{"compound": "Ga5As3Sb2", "space_group": "I-4m2", "system": "neutral Ga-on-As antisite (site 1 of 2), 30-atom cell, from the pure elements", "method": "SCAN+rVV10", "remark": "doubtful: it includes the strain energy of another functional's geometry", "energy of formation [eV]": 1.77}
{"compound": "CoGeZr", "space_group": "Pnma", "system": "(001) slab, 14.3 Å slab", "method": "LDA", "computed E_gap [eV]": 0.00}
{"compound": "AgGa2AsSe2", "space_group": "I-4m2", "system": "(100) surface, 6.0 Å film", "method": "WC", "remark": "doubtful: it includes the strain energy of another functional's geometry", "E_surf [J/m^2]": 0.56}
{"compound": "AsS2Sb2", "system": "S(Sb)^0 center (3-fold site) in a sheet, calculated in a cell of 30 atoms", "method": "HSE06", "WF [eV]": 5.04}
{"compound": "GeSi2Sn3", "space_group": "Cm", "system": "Ge(Sn)^0 center (next to 1 Ge and 3 Sn), 36-atom cell, chemical potentials of the pure elements", "method": "AM05", "remark": "doubtful: it includes the strain energy of another functional's geometry", "energy of formation [eV]": -0.02}
{"compound": "AgAsNi2O6", "space_group": "R3", "system": "As(i)^0 center, 40-atom cell, chemical potentials of the pure elements", "method": "MS1", "remark": "doubtful: it includes the strain energy of another functional's geometry", "energy of formation [eV]": -1.08}
{"compound": "Ca2IrPd3Sn4", "space_group": "P-4m2", "system": "Sr(Ca) center, substitution level 1/8", "method": "HSE06", "density of electronic states g(E) within roughly 0.4 eV on either side of the Fermi level [states/eV per atom]": 0.366}
{"compound": "SrCa2Zn3", "space_group": "P4/mmm", "system": "(110) surface, 10.4 Å film", "method": "HSE06", "WF [eV]": 3.00}
{"compound": "MgRhSi2", "space_group": "Cmcm", "method": "HSE06", "density of electronic states g(E) within roughly 0.4 eV on either side of the Fermi level [states/eV per atom]": 0.223}
{"compound": "Fe2Mn5", "space_group": "C2/c", "system": "(001) slab, 12.5 Å slab", "method": "PBEsol", "remark": "doubtful", "average nearest-neighbor distance ⟨d_NN⟩ [Å]": 2.361, "geometric slab thickness excluding atomic radii [Å]": 11.96, "smallest interatomic separation [Å]": 2.330}
{"compound": "PbSSeSn", "space_group": "Cm", "system": "S(Sn)^0 center (site 1 of 2), 36-atom cell, chemical potentials of the pure elements", "method": "HSE06", "remark": "doubtful: it includes the strain energy of another functional's geometry", "energy of formation [eV]": 2.00}
{"compound": "AsCaK", "space_group": "P4/nmm", "system": "K(i)^0 center, calculated in a cell of 24 atoms", "method": "TASK", "computed maximum gap around the Fermi energy [eV]": 3.306, "computed E_LUMO − E_HOMO [eV]": 0.000}